First-principles data

- TaVCu6Zn4 in I4/mmm, at 5 GPa: DFT (r2SCAN) volume change -3.079 %
- Zn2SnSiAs4 in I-42m, at 0.5 GPa: hybrid DFT (HSE06) volume change -0.711 %
- tetragonal AlB2N3 in I-4m2, #119, at 3 GPa: DFT (r2SCAN) volume change -0.949 %
- SrMgSb in I4/mmm, at 2 GPa: DFT (r2SCAN) volume change -4.403 %
- tetragonal Al6As5Sb in P-4m2, #115, at 2 GPa: DFT (r2SCAN) volume change -2.584 %
- tetragonal lithium orthoniobate in I4/mmm, #139, at 4.5 GPa: DFT (r2SCAN) volume change -3.786 %
- tetragonal Si7Sn in I-42m, #121, at 4 GPa: DFT (r2SCAN) volume change -4.085 %
- rhombohedral BiCaO3 in R3, #146, at 10 GPa: DFT (r2SCAN) volume change -8.557 %